At the MACE-MPA-0 (machine-learned potential) level, ZrTiPd (P4/nmm) ((001) plane strained biaxially by +1.6%, remaining dimensions unchanged) shows an energy relative to the unstrained cell of 6.968 meV/atom and a mean in-plane stress, positive in tension of 3.752 GPa. At the r2SCAN level, ordered K₀.₅Rb₁.₅PtH₂ (P4̄m2) (-1.6% [100] uniaxial strain) shows an energy relative to the unstrained cell of 0.592 meV/atom and a uniaxial stress, positive in tension of -0.455 GPa. At the PBEsol level, Hg3Zn5S5Se3 (P3m1) (+2.4% biaxial strain in the (0001) plane) shows an energy relative to the unstrained cell of 8.234 meV/atom and a mean in-plane stress, positive in tension of 2.387 GPa. At the LDA level, InGa2AlSb2As2 (Cm) (-3% uniaxial strain along [001]) shows an energy relative to the unstrained cell of 6.769 meV/atom and a uniaxial stress, positive in tension of -2.706 GPa.